r²SCAN+rVV10 gives MeSH adsorbed on α-quartz SiO2(0001) with 9.7 geminal silanols per nm² (undissociated, 0.70 molecules/nm²) a deformation energy of the surface of 0.24 eV, a deformation energy of the adsorbate of 0.00 eV, an interaction energy of the deformed adsorbate and surface of -0.62 eV, a nonlocal dispersion term of the adsorption energy of -0.16 eV, a zero-point energy change on adsorption of 0.05 eV and a highest harmonic wavenumber of the adsorbate of 3150 cm-1.

r²SCAN+rVV10 predicts that EtNH2 adsorbed on bare α-Al2O3(0001) (undissociated, 0.73 molecules/nm²) has a deformation energy of the surface of 0.32 eV, a deformation energy of the adsorbate of 0.04 eV, an interaction energy of the deformed adsorbate and surface of -2.51 eV and a nonlocal dispersion term of the adsorption energy of -0.25 eV.